rev-vdW-DF2 run on Pt3S2Se4, atomically thin sheet finished: ΔEf = -0.32 eV atom⁻¹
LAK run on AlAs, (10-10) film, about 14 Å thick, with N for the outermost As finished: ionization energy = 4.92 eV